Calculated properties

Q: What does DFT (PBE) give for the (0 0 1) facet of scheelite-type CaWO4 (8.6 Å film)?
A: The mean nearest-neighbour (NN) spacing is 1.904 Å, the film thickness t from the outermost nuclear positions is 7.667 Å and the shortest interatomic distance is 1.782 Å.

Q: What does HSE06 hybrid DFT give for YSc2N3 (I4/mmm)?
A: The calculated E_g is 0.94 eV.